Calculations on the (100) surface plane of Pb<sub>2</sub>OF<sub>2</sub> [P4<sub>2</sub>/nmc, No. 137] (8.2 Å thick layer) with HSE06 yield an average nearest-neighbor distance of 2.294 Å, a geometric slab thickness excluding atomic radii of 8.241 Å and a shortest interatomic distance of 2.228 Å.

Calculations on a S dopant on a Te site (S<sub>Te</sub>) in Ag<sub>2</sub>Al<sub>2</sub>Se<sub>3</sub>Te [C2, No. 5] (1 in every 4 substituted) with r2SCAN yield an energy of substitution of -0.92 eV.